Relaxed structures from a DFT study of Al(CH3) adsorbed on Al/Cu-terminated θ-CuAl2(101)

They can include metastable forms and reference structures, such as a clean host or a free molecule. Learned potentials proposed many of the starting structures, and made any amorphous part.

A slab (Al49CCu24H3), relaxed in rev-vdW-DF2 with the first 30 atoms held:
77
Lattice="12.0884 0 0 -3.0221 11.6434 0 0 0 22.5" pbc="T T F"
Al 3.979 2.763 6
Al 10.023 2.763 6
Al 0.957 6.644 6
Al 7.001 6.644 6
Al -2.065 10.525 6
Al 3.979 10.525 6
Cu 0 1.254 6.348
Cu 6.044 1.254 6.348
Cu 3.022 5.135 6.348
Cu 9.066 5.135 6.348
Cu 0 9.016 6.348
Cu 6.044 9.016 6.348
Al 0.957 3.626 6.696
Al 7.001 3.626 6.696
Al 3.979 7.507 6.696
Al 10.023 7.507 6.696
Al 0.957 11.388 6.696
Al 7.001 11.388 6.696
Al 2.065 1.235 7.896
Al 8.11 1.235 7.896
Al -0.957 5.116 7.896
Al 5.088 5.116 7.896
Al 2.065 8.997 7.896
Al 8.11 8.997 7.896
Cu 3.022 3.607 8.244
Cu 9.066 3.607 8.244
Cu 0 7.488 8.244
Cu 6.044 7.488 8.244
Cu 3.022 11.369 8.244
Cu 9.066 11.369 8.244
Al 5.066 2.077 8.599
Al 11.113 2.083 8.588
Al 2.051 5.964 8.592
Al 8.088 5.957 8.588
Al -0.96 9.841 8.587
Al 5.073 9.848 8.607
Al 0.956 3.562 9.747
Al 10.035 7.435 9.745
Al 7.018 3.564 9.762
Al 3.987 7.451 9.763
Al 0.964 11.336 9.778
Al 7.011 11.339 9.752
Cu 2.999 2.03 10.149
Cu -0.011 5.928 10.147
Cu 9.059 9.791 10.11
Cu 9.062 2.045 10.162
Cu 6.028 5.923 10.152
Cu 3.007 9.811 10.153
Al 0.978 0.507 10.423
Al 6.991 0.506 10.5
Al 3.986 4.37 10.505
Al 10.032 4.379 10.504
Al 0.971 8.262 10.513
Al 7.017 8.254 10.509
Al 2.025 5.882 11.648
Al -1.007 9.742 11.645
Al 5.021 1.978 11.66
Al 11.09 1.995 11.705
Al 8.059 5.859 11.653
Al 5.043 9.773 11.664
Cu 9.047 0.434 12.026
Cu 0.012 4.317 12.027
Cu 6.051 4.294 12.033
Cu 3.048 8.194 12.041
Cu 9.088 8.175 12.01
Cu 2.977 0.421 12.103
Al 1.755 2.637 12.302
Al -1.369 6.393 12.34
Al 4.689 6.403 12.339
Al 1.687 10.309 12.347
Al 7.73 10.327 12.277
Al 7.684 2.509 12.366
Al 0.781 0.262 13.331
C 0.55 0.112 15.286
H 11.654 0.498 15.592
H -2.405 10.701 15.595
H 1.334 0.682 15.806

A slab (Al49CCu24H3), relaxed in rev-vdW-DF2 with the first 30 atoms held:
77
Lattice="12.0884 0 0 -3.0221 11.6434 0 0 0 22.5" pbc="T T F"
Al 3.979 2.763 6
Al 10.023 2.763 6
Al 0.957 6.644 6
Al 7.001 6.644 6
Al -2.065 10.525 6
Al 3.979 10.525 6
Cu 0 1.254 6.348
Cu 6.044 1.254 6.348
Cu 3.022 5.135 6.348
Cu 9.066 5.135 6.348
Cu 0 9.016 6.348
Cu 6.044 9.016 6.348
Al 0.957 3.626 6.696
Al 7.001 3.626 6.696
Al 3.979 7.507 6.696
Al 10.023 7.507 6.696
Al 0.957 11.388 6.696
Al 7.001 11.388 6.696
Al 2.065 1.235 7.896
Al 8.11 1.235 7.896
Al -0.957 5.116 7.896
Al 5.088 5.116 7.896
Al 2.065 8.997 7.896
Al 8.11 8.997 7.896
Cu 3.022 3.607 8.244
Cu 9.066 3.607 8.244
Cu 0 7.488 8.244
Cu 6.044 7.488 8.244
Cu 3.022 11.369 8.244
Cu 9.066 11.369 8.244
Al 5.084 2.079 8.587
Al 11.117 2.085 8.607
Al 2.046 5.965 8.588
Al 8.088 5.958 8.599
Al -0.978 9.838 8.588
Al 5.073 9.845 8.592
Al 3.978 7.444 9.746
Al 0.969 11.317 9.745
Al 0.967 3.577 9.752
Al 7.008 3.574 9.778
Al 10.04 7.445 9.762
Al 7.009 11.332 9.763
Cu 3.014 2.028 10.11
Cu 6.022 5.911 10.149
Cu 3.011 9.809 10.147
Cu 9.051 2.049 10.153
Cu -0.004 5.926 10.162
Cu 9.05 9.804 10.153
Al 4 4.388 10.423
Al 0.972 0.492 10.509
Al 7.015 0.501 10.513
Al 10.013 4.387 10.5
Al 0.966 8.26 10.504
Al 7.008 8.251 10.505
Al 5.036 1.98 11.646
Al 5.047 9.763 11.648
Al 11.088 2.01 11.664
Al 2.024 5.877 11.704
Al 8.044 5.859 11.66
Al -1.007 9.74 11.653
Cu 3.044 0.412 12.01
Cu 9.092 0.431 12.04
Cu -0.019 4.315 12.026
Cu 3.034 8.199 12.027
Cu 9.073 8.176 12.033
Cu 5.999 4.302 12.104
Al 7.731 2.547 12.347
Al 1.686 2.565 12.277
Al 4.778 6.52 12.301
Al 1.653 10.274 12.34
Al 7.711 10.284 12.339
Al -1.382 6.39 12.366
Al 3.801 4.148 13.331
C 3.568 4 15.286
H 3.655 2.948 15.598
H 2.575 4.368 15.587
H 4.34 4.588 15.806
